DFT results

| Compound | System | Theory | Remark | dNN of Al [Å] |
|---|---|---|---|---|
| H-free amorphous silicon oxycarbide (9% C) with one extra Al atom | charge state +3, averaged over the lowest-energy site in each cell | r2SCAN | this method missed its lab check; the glass is a bond-switching model | 1.73 |